dielectric-dependent PBE0 run on La0.8Zr0.2O1.6 on top of Si3Ge (remark: a learned potential made the glass; this method failed its lab check) finished: calculated dielectric film band gap (Eg) = 5.475 eV
dielectric-dependent PBE0 run on MgN0.18O0.73 on top of GaN (remark: a learned potential made the glass) finished: calculated dielectric film band gap (Eg) = 3.819 eV
dielectric-dependent PBE0 run on amorphous La0.8Mg0.2O1.4 on 4H-SiC (remark: a learned potential made the glass) finished: calculated dielectric film band gap (Eg) = 5.192 eV
dielectric-dependent PBE0 run on Ca0.7Nb0.3O1.45 on top of InGaP2 (remark: a learned potential made the glass; this method failed its lab check) finished: calculated dielectric film band gap (Eg) = 5.904 eV